Calculated properties

Crystal & Symmetry & Case & Theory & Remark & Result \\
\hline
HfGe$_2$Si$_3$N$_8$ & Cm & - & GGA-PBE & - & mean interatomic distance between germanium and its 4 nearest neighbouring atoms 1.962 Å; mean interatomic distance between hafnium and its 4 nearest neighbouring atoms 2.102 Å \\
NbSnS$_4$ & P2/m & neutral interstitial sulfur, 24-atom supercell, elemental reference states & SevenNet-0 (machine-learned potential) & doubtful: it includes the strain energy of another functional's geometry & defect formation energy 1.79 eV \\